{"compound": "a-InGaO (In:Ga = 1:5)", "system": "Ga atom (with a share of the trapped electrons; neighbours O at 1.89, 1.90 and 1.93 Å; nearest metal Ga at 2.56 Å; 1.77 Å from the defect) at an O vacancy (charge 0; the missing O was bonded to 3 Ga; nearest metals Ga at 1.5 Å, Ga at 1.8 Å, Ga at 2.4 Å, Ga at 2.9 Å and In at 3.6 Å)", "method": "HSE06 on r²SCAN geometries", "remark": "such values missed their lab check; a learned potential made the glass", "⁷¹Ga QCC (C_Q) [MHz]": -24.1, "asymmetry ηQ of the quadrupole coupling tensor": 0.57}